C10Cl8 (P2_1/c) by r2SCAN+rVV10 with HSE06 band edges -> p type limit above valence band -1.21 eV, n type limit below conduction band -0.05 eV
Al4TiO8 (C2/m) by r2SCAN with HSE06 band edges (remark: only lower bounds) -> p type limit above valence band 2.03 eV, n type limit below conduction band 0.05 eV
MoN2 (P6_3/mmc) by r2SCAN with HSE06 band edges -> p type limit above valence band -1.81 eV, n type limit below conduction band -0.63 eV
GeInS3 (P-31m) by r2SCAN+rVV10 with HSE06 band edges -> p type limit above valence band 0.85 eV, n type limit below conduction band -0.17 eV
Bi2INdO4 (P4/mmm) by r2SCAN with HSE06 band edges -> p type limit above valence band 0.45 eV, n type limit below conduction band -0.14 eV
rock salt LaP (Fm-3m) by r2SCAN+rVV10 with HSE06 band edges -> p type limit above valence band -0.52 eV, n type limit below conduction band -2.75 eV
Ca2SrTe3 (Immm) by r2SCAN+rVV10 with HSE06 band edges (remark: only lower bounds) -> p type limit above valence band -0.50 eV, n type limit below conduction band -1.12 eV
CdCu2SSnTe3 (Cm) by r2SCAN+rVV10 with HSE06 band edges -> p type limit above valence band -0.03 eV, n type limit below conduction band 0.26 eV
Ruddlesden-Popper Al2La2O7Sr by r2SCAN with HSE06 band edges -> p type limit above valence band 1.49 eV, n type limit below conduction band 0.13 eV
wurtzite BeTe (P63mc) by r2SCAN with HSE06 band edges -> p type limit above valence band -1.03 eV, n type limit below conduction band 0.99 eV
pyrite-type CdS2 (Pa-3) by r2SCAN with HSE06 band edges -> p type limit above valence band -0.66 eV, n type limit below conduction band 1.24 eV
In4As3P (P-43m) by r2SCAN+rVV10 with HSE06 band edges -> p type limit above valence band -0.54 eV, n type limit below conduction band -1.12 eV
Ag2S4SnZn (I-42m) by r2SCAN with HSE06 band edges -> p type limit above valence band 0.07 eV, n type limit below conduction band 0.24 eV
Ge3S2Se (P2_1/m) by r2SCAN+rVV10 with HSE06 band edges -> p type limit above valence band -0.48 eV, n type limit below conduction band 0.71 eV
delafossite AgRhO2 (R-3m) by r2SCAN with HSE06 band edges -> p type limit above valence band -1.06 eV, n type limit below conduction band 0.25 eV
FeSbSe (P2_1/c) by r2SCAN with HSE06 band edges -> p type limit above valence band 0.10 eV, n type limit below conduction band -0.07 eV